Computed values

HSE06 gives Cs2PrNpO6 in Fm-3m (remark: 4f levels left out) a calculated band-gap energy of 3.03 eV.
r2SCAN gives the 121Sb Mössbauer effect in Hf2Sb in I4/mmm a Sb Mössbauer isomer shift with respect to InSb of 2.04 mm/s, a Sb quadrupole interaction eQV_zz of -4.84 mm/s, an electric field gradient V_zz at Sb of 11.0 ×10²¹ V/m² and a η_Q(Sb) of 0.00.
r2SCAN+rVV10 predicts that C6H28As4N2O20Zn4 in P-1 has a 2p-projected electron count per C site in the occupied bands of 3.1, an occupied C 2p band centre relative to the VBM of -5.03 eV, a 4s-projected electron count per As site in the occupied bands of 0.5, an occupied As 4s band centre relative to the VBM of -8.75 eV, a 4p-projected electron count per As site in the occupied bands of 1.2 and an occupied As 4p band centre relative to the VBM of -4.71 eV.
r2SCAN gives Cu8ZnGe2 in Immm a calculated band-gap energy of 0.00 eV.
r2SCAN+U predicts that NaMgFe(SO4)3 in R-3 has a distance to the convex hull of 0.0 meV/atom and a mass per unit volume of 2.81 g/cc.
r2SCAN with spin–orbit coupling gives C6H10Ag2I2N2S2 in P-1 an energy separation of the spin-split valence bands of 0.00 meV, a valence-band spin-splitting strength α_v of 0.00 eV Å, a conduction-electron spin splitting of 0.00 meV and a CB spin-splitting coefficient α of 0.00 eV Å.
r2SCAN predicts that FeAsSe in P2_1 has an elastic stiffness constant C46 of -22.2 GPa.
r2SCAN+U+rVV10 predicts that RbCaMnBr5 in C2/c has a calculated smallest direct gap of 4.55 eV.
r2SCAN predicts that BaSr4 in C2/m has a bare plasma frequency ω_pl of 1.86 eV, a Fermi velocity v_F (rms) of 3.68 ×10⁵ m/s, a resistivity–mean free path product (ρλ) of 56.6 ×10⁻¹⁶ Ω m², a minimum plasma frequency of 1.58 eV, a max. plasma freq. of 2.17 eV and a figure of merit ρλ along the optimal transport axis of 40.9 ×10⁻¹⁶ Ω m².
r2SCAN gives Sr2Os3B5 in C2 an ε_2^inter(0.5 eV) of 20, an ε_2^inter(0.75 eV) of 19, an ε_2^inter(1 eV) of 15, an ε_2^inter(1.25 eV) of 13, an ε_2^inter(1.5 eV) of 11 and an ε_2^inter(2 eV) of 11.
HSE06 gives Sc3CoSi3 in C2/m a calculated band-gap energy of 0.00 eV.
HSE06 predicts that CsSrH2F in P4/mmm has a calculated smallest direct gap of 3.76 eV and a bandgap calculated with spin–orbit coupling (SOC) of 3.76 eV.
r2SCAN gives ErCu3O2(SeO3)2Cl in Pmmn an elastic shear modulus of 36.0 GPa, a Young's modulus (Y) of 96.2 GPa, a lateral contraction ratio ν of 0.34, a mass per unit volume of 5.50 g/cc, a bulk modulus of elasticity of 97.0 GPa and a universal anisotropy index (5G_V/G_R + K_V/K_R − 6) of 0.18.
HSE06 gives Co7O2(AsO6)(AsO4) in Imma a calculated smallest direct gap of 2.94 eV.
r2SCAN predicts that Zr6In2S in Fm-3m has a K_0 of 105 GPa.
r2SCAN gives Nd2MoO4(SeO3)2 in P-1 a hole mass 4° off the (010) normal of 6.0 m₀ and a hole effective mass at 5° from the a axis of 27 m₀.